{"compound": "RhSi", "space_group": "Pnma", "system": "hydrogen trapped by the rhodium vacancy, hydrogen with 1 Rh and 1 Si in its coordination shell", "method": "r2SCAN+rVV10 on rescaled r2SCAN geometries", "remark": "not checked against measurements", "binding energy of interstitial hydrogen to the vacancy excluding ZPE (positive for attraction) [eV]": 0.52, "trapping energy of interstitial hydrogen at the vacancy (positive if trapping is favourable, including r2SCAN zero-point energy) [eV]": 0.48}
{"compound": "imidazole adsorbed on α-cristobalite SiO2(101) with 4.9 single silanols per nm²", "system": "molecularly adsorbed at 0.61 per nm²", "method": "r2SCAN+rVV10", "deformation energy of the surface [eV]": 0.32, "deformation energy of the adsorbate [eV]": 0.03, "interaction energy between the distorted adsorbate and distorted surface [eV]": -1.43, "nonlocal correlation contribution to the adsorption energy (dispersion) [eV]": -0.24}
{"compound": "vacuum-separated HfO2 (110) slab containing 6 cation planes and constructed from the tetragonal structure (space group P42/nmc)", "system": "indexed with a = 3.6 Å, b = 3.6 Å, c = 5.2 Å, 2 × (O → 2 F) per 26 Å² surface cell on each side", "method": "one-shot HSE06 on r2SCAN+rVV10 orbitals and geometries", "remark": "not checked against measurements; it may have no barrier to the lower form; only metastable; the k-mesh can miss a band edge", "energy from the valence band maximum to the vacuum level (average of both surfaces) [eV]": 8.76, "mean electron affinity of the two faces [eV]": 2.43, "calculated E_gap (counting any surface states) [eV]": 6.33}
{"compound": "HfSiO4", "space_group": "I41/amd", "system": "Ge on Hf's site, charge -1, spin 1/2, about C2v symmetry, nucleus: Hf with 8 O at 2.10 to 2.26 Å, 6.59 Å from the atom with the most spin, mean of 4 alike", "method": "PBEsol on HSE06 geometries", "remark": "this charge is never the stable one; the isotropic part lacks core polarization", "isotropic hyperfine coupling constant of ¹⁷⁷Hf [MHz]": 4.35, "b(¹⁷⁷Hf) in A∥ = a + 2b [MHz]": 0.27}
{"compound": "gas-phase dissociative ionization e⁻ + BH2(NEt2) → BH2⁺ + NEt2 + 2 e⁻", "method": "ωB97M-V//ωB97X-D3(BJ)", "remark": "not checked against measurements", "reaction threshold energy from thermochemistry at 0 K [eV]": 13.79}
{"compound": "single interstitial Au atom in a-As2Se3", "system": "averaged over the lowest-energy site in each cell", "method": "DD-PBE0 on r2SCAN geometries", "remark": "not checked against measurements; a learned potential made the glass; the guest binds to a flaw of the glass in some cells; a charge between them is left out, as it didn't stay on the guest", "(3+/+) thermodynamic transition level above the valence band edge [eV]": 0.15}
{"compound": "HCOO* dissociation to CO2* + H* at the (321) surface of molybdenum", "method": "rev-vdW-DF2", "r(C···H) of the scissile bond in the transition structure [Å]": 1.56, "magnitude of the imaginary frequency at the transition state in the rigid-slab approximation [cm^-1]": 935, "net Bader charge of the adsorbate at the transition state [e]": -1.47, "ZPVE correction to the forward barrier height [eV]": -0.21}
{"compound": "the reaction CH3CN* → CH3C* + N* on Ir(111)", "method": "rev-vdW-DF2", "remark": "this method missed its lab check", "forward activation barrier from the adsorbed reactant [eV]": 0.90, "transition-state energy referenced to the vapour-phase reactant [eV]": -0.45}
{"compound": "(10-10) surface of fluorinated wurtzite-type ZnO, 11.9 F atoms/nm²", "system": "ligand transfer F* + In(CH3)3 → CH3* + InF(CH3)2, which hands CH3 to a top Zn atom (originally bonded to 4 F and 1 O), 1.34 nm² surface cell", "method": "transition-state theory on rev-vdW-DF2//r2SCAN+rVV10", "remark": "r2SCAN+rVV10 missed its lab check on barriers; a higher saddle may lie on the way; the barrier may be largely the molecule's release from another site; the products lie above the transition state; the surface is metastable, as it has a lower form", "log10 of the rate constant (s⁻¹) from the adsorbed state at 150 °C": 8.5, "log10 of the rate constant (s⁻¹) from the adsorbed state at 250 °C": 9.3, "log10 of the rate constant (s⁻¹) from the adsorbed state at 350 °C": 9.9}
{"compound": "gas-phase reaction Mo(MeCp)(CO)(NO) + Si(OH)2(OSiH3)2 → MoH(OSi(OH)(OSiH3)2)(MeCp)(CO)(NO)", "system": "second reactant: a molecular model of a geminal silanol; surface modeled: silica", "method": "ωB97M-V//ωB97X-D3(BJ)", "Eckart tunneling correction factor for the highest transition state at 100 °C": 1, "Eckart tunneling correction factor for the highest transition state at 200 °C": 1, "Eckart tunneling correction factor for the highest transition state at 300 °C": 1, "Eckart tunneling correction factor for the highest transition state at 400 °C": 1}
{"compound": "amorphous In-Ga-Zn oxide (In:Ga:Zn = 1:3:6)", "system": "O atom (bonded to 1 In, 1 Ga and 1 Zn; 3.64 Å from the defect) at an O vacancy (charge 0; the missing O was bonded to 1 Ga and 2 Zn; nearest metals Zn at 1.6 Å, Ga at 1.6 Å, Zn at 2.2 Å, Zn at 2.6 Å and Ga at 3.3 Å)", "method": "DFT-r2SCAN", "remark": "not checked against measurements; a learned potential made the glass; with the core hole its sign may differ", "initial-state O 1s core-level shift (CLS) from the mean O binding energy in the defect-free film [eV]": -0.43, "initial-state contribution to the O 1s binding energy shift, referenced to the same atom with no defect present [eV]": 0.00}
{"compound": "M-phase (P21/c) ZrO2 (001) film with 6 layers of metal ions and vacuum on both sides", "system": "O-to-N exchange at 3:2, 1× per face per 27 Å² cell", "method": "r2SCAN+rVV10", "remark": "not checked against measurements", "average metal–nitrogen bond distance for surface N bonded to 4 cations [Å]": 2.21, "average Bader charge of 4-fold coordinated surface N [e]": -1.73, "average metal–oxygen bond distance for surface O bonded to 2 cations [Å]": 2.04, "average Bader charge of 2-fold coordinated surface O [e]": -1.30}